First-principles data

Task: estimate the DFT (r2SCAN) result for YNi12B6 in R-3m (remark: metallic, and in good metals electrons carry most of the heat).
Answer: electronic thermal conductivity LσT at 300 K (Wiedemann–Franz) 30 W m-1 K-1, bulk/shear modulus ratio 2.02, speed of longitudinal sound waves 6.83 km/s, transverse sound velocity 3.73 km/s, average sound velocity 4.16 km/s, ΘD 578 K and lower limit of lattice thermal conductivity 1.7 W m-1 K-1

Q: What does DFT (r2SCAN) give for La2RhN3 in Immm (remark: metallic, and in good metals electrons carry most of the heat)?
A: The electronic thermal conductivity LσT at 300 K (Wiedemann–Franz) is 41 W m-1 K-1, the bulk/shear modulus ratio is 1.92, the speed of longitudinal sound waves is 5.97 km/s, the transverse sound velocity is 3.31 km/s, the average sound velocity is 3.68 km/s, the ΘD is 440 K and the lower limit of lattice thermal conductivity is 1.1 W m-1 K-1.

Q: What does r²SCAN+rVV10 give for Sr2CuZn in R3m (remark: metallic, and in good metals electrons carry most of the heat)?
A: The κe at 300 K (Wiedemann–Franz, r2SCAN) is 47 W m-1 K-1, the bulk/shear modulus ratio is 2.33, the speed of longitudinal sound waves is 3.01 km/s, the transverse sound velocity is 1.57 km/s, the average sound velocity is 1.76 km/s, the ΘD is 165 K and the lower limit of lattice thermal conductivity is 0.34 W m-1 K-1.

Q: What does DFT (r2SCAN) give for Ni2PtSi in I4/mcm (remark: metallic, and in good metals electrons carry most of the heat)?
A: The electronic thermal conductivity LσT at 300 K (Wiedemann–Franz) is 44 W m-1 K-1, the bulk/shear modulus ratio is 2.56, the speed of longitudinal sound waves is 5.45 km/s, the transverse sound velocity is 2.76 km/s, the average sound velocity is 3.10 km/s, the ΘD is 403 K and the lower limit of lattice thermal conductivity is 1.2 W m-1 K-1.